Simulation summary

- adsorbate-free α-Al2O3(0001), etch step CH3F(g) → CH3 (on 1 O) + F (on 1 Al) (CH3F breaking its C-F bond), 1.37 nm² slab cell: RPBE//r2SCAN+rVV10 (remark: not checked against measurements) pre-reaction adsorption energy, negative for a bound state -0.45 eV, energy change from the separated reactants to the product -1.22 eV